Computed values

crystal & space group & method & result \\
\hline
ZnBe2S3 & Cc, No. 9 & MS-PBEl & mean electron effective mass 0.40 m_e \\
Cd2ZnSSe2 & Cmc21 & r2SCANh & theoretical smallest direct gap 2.041 eV \\